According to rev-vdW-DF2, adsorbed CH2CHC(O)CHC on Ru(0001) has a shortest C-Ru distance (adsorbate C, surface Ru) of 2.01 Å, a shortest O-Ru distance (adsorbate O, surface Ru) of 2.04 Å, a length of the longest C-C bond within the adsorbed species of 1.47 Å and a d(C–O) in the adsorbate of 1.31 Å.